Simulation summary

- K<sub>2</sub>MgZr<sub>2</sub>Se<sub>6</sub> [C2/m, No. 12]: r2SCAN+rVV10 shifted to the HSE06 gap zero-frequency electronic refractive index 2.55, ε<sub>inf</sub> 6.50, RI at 589 nm 2.96, birefringence in the long-wavelength limit 0.307, birefringence Δn at 589 nm 0.619, threshold energy for direct absorption of 1 per micrometer 2.45 eV
- Nb4Mo3Fe [Pmmm]: DFT-r2SCAN distance between the nearest niobium and iron atoms 2.72 Å, distance between the nearest niobium and molybdenum atoms 2.72 Å
- CsYNiCl6 [P312]: DFT-HSE06 calculated band-gap energy 4.7 eV
- K<sub>2</sub>Zn<sub>2</sub>Be<sub>2</sub>Si<sub>3</sub>O<sub>11</sub> [Imma, No. 74]: DFT-r2SCAN mean Bader basin volume V<sub>Bader</sub> of K 18.7 Å^3, mean Bader basin volume V<sub>Bader</sub> of Zn 10.6 Å^3, mean Bader basin volume V<sub>Bader</sub> of Be 1.4 Å^3, mean Bader basin volume V<sub>Bader</sub> of Si 2.8 Å^3, mean Bader basin volume V<sub>Bader</sub> of O 15.8 Å^3
- Sr<sub>3</sub>CaMg<sub>2</sub> [P4/mmm, No. 123]: DFT-r2SCAN ε″ (interband, 0.5 eV) 51, ε″ (interband, 0.75 eV) 40, ε″ (interband, 1 eV) 17, ε″ (interband, 1.25 eV) 12, ε″ (interband, 1.5 eV) 7.4, ε″ (interband, 2 eV) 5.1
- CaMg<sub>9</sub>Zn<sub>2</sub> [I4<sub>1</sub>/amd, No. 141]: DFT-r2SCAN average volume per atom 23 Å^3/atom
- SrPt<sub>2</sub>CuAl [I-4m2, No. 119]: DFT-r2SCAN magnitude of the Cu quadrupole coupling constant 4.63 MHz, highest zero-field quadrupole resonance frequency of the Cu nuclei 2.31 MHz, EFG tensor eigenvalue V<sub>zz</sub> for Al -0.22 ×10²¹ V/m², electric field gradient asymmetry η at the aluminum nucleus 0.00, magnitude of the Al quadrupole coupling constant 0.771 MHz, highest zero-field quadrupole resonance frequency of the Al nuclei 0.231 MHz
- Mg<sub>30</sub>NiFeO<sub>32</sub> [P4/mmm, No. 123]: r2SCAN+U convex hull distance ΔE<sub>hull</sub> 5 meV per atom, density ρ 3.77 g cm⁻³
- SrFeBP<sub>2</sub>O<sub>8</sub>(OH)<sub>2</sub> [C2/c, No. 15]: r2SCAN+U average on-site plus induced spin moment μ<sub>s</sub> per Fe 5 Bohr magnetons
- C15H13AgN8O3 [P-1]: r2SCAN+rVV10 EFG tensor eigenvalue V<sub>zz</sub> for Ag 11.0 ×10²¹ V/m², electric field gradient asymmetry η at the silver nucleus 0.39
- Ni12GaB5 [Immm]: DFT-r2SCAN bandwidth of hyperbolic dispersion 0.00 eV, ⟨ε<sub>2</sub>^inter⟩ (800–2500 nm) 58
- La2Mg4PdCu [Amm2]: DFT-r2SCAN bandwidth of hyperbolic dispersion 0.00 eV, ⟨ε<sub>2</sub>^inter⟩ (800–2500 nm) 39